Calculated properties

Si3N4, recoiling N atom, β-Si3N4 structure, on a threefold axis, bonded to 3 Si, 182-atom cell at 0 K, kicked about 3° off the line of one of its bonds, away from that neighbour, 58° from pointing at a bonded neighbour, 92° from the c axis, on a line that passes 1.2 Å from the N atom 2.5 Å ahead, one trajectory after a recoil of 17.2 eV
functional: r2SCAN molecular dynamics
number of nitrogen vacancies remaining: 1
number of silicon vacancies remaining: 0.00
residual misplaced atom count (interstitial, shifted or anti-site): 2
number of same-species replacements: 1
final distance of the primary recoil atom from its original lattice site: 3.0 Å